Computed values

HfGeO4 (hafnium germanate) in #141 / HSE06 / E_form -2.67 eV/atom
Heusler Ru2TiAl / r2SCAN / E_form -0.83 eV/atom
NaBa2Sm3Ag2O10 in #38 / r2SCAN / E_form -2.42 eV/atom
Zr4TcPd11 in #139 / r2SCAN / E_form -0.72 eV/atom
CaSnSiO5 in C2/c / r2SCAN / E_form -2.75 eV/atom
NiW4Mo3S14 in #146 / r2SCAN+rVV10 / E_form -0.88 eV/atom
stannite-type copper zinc silicon sulfide / r2SCAN / E_form -0.68 eV/atom
Zn2PCl in #122 / r2SCAN+rVV10 / E_form -0.67 eV/atom
LiCu2Te2 in #51 / r2SCAN / E_form -0.39 eV/atom
Sc2TeS2 in #71 / r2SCAN+rVV10 / E_form -1.93 eV/atom
RbCaAs in P4/nmm / r2SCAN+rVV10 / E_form -1.04 eV/atom
Ba4Mn4MoO3(PO4)(P2O7)3 in #1 / r2SCAN+U / E_form -2.72 eV/atom